Computed values

* TiPd3Zn2 in P4/mmm: GAM atomic volume 15.3 Å³/atom
* Ag₂P₂O₇ in #12, +1.12% shear strain between [001] and [010]: hybrid DFT (HSE06) calculated band-gap energy 0.53 eV
* ordered Hf₁.₅Zr₀.₅Si in #42: DFT (PBEsol) atomic volume 18.3 Å³/atom
* HfRhCuSn in #216: DFT (LDA) (remark: without LO-TO splitting) highest-frequency Γ mode without LO–TO splitting 170 1/cm
* manganese disulfide (MnS₂) in #164: r2SCAN+rVV10 cell parameter a 3.358 angstrom, length of lattice vector c 5.628 angstrom, mass per unit volume 3.597 g/cm^3, mean NN distance 2.338 angstrom; vs experimental value: MnS2 (hauerite, Pa-3): density = 3.5 g/cm³ (specific gravity of mineral)
* Mg5STe4 in I-4m2: DFT (r2SCAN) (remark: without LO-TO splitting) highest-frequency Γ mode without LO–TO splitting 317 1/cm
* Tl₂ZnF₄ in #139: DFT (LDA) directionally averaged hole effective mass (harmonic mean) 1.554 m_e
* SrMoF6 in P312: N12-SX calculated band-gap energy 2.21 eV
* CsBi2F7 in Cmmm: hybrid DFT (HSE06) maximum first-shell bond length around fluorine 2.346 angstrom
* BaPtWO₆ in #149: hybrid DFT (HSE06) calculated band-gap energy 3.27 eV
* Zr₃S₅Se in #146: DD-PBE0 calculated band-gap energy 1.45 eV
* Mg4AuGa in I422: hybrid DFT (HSE06) E_form -0.28 eV/atom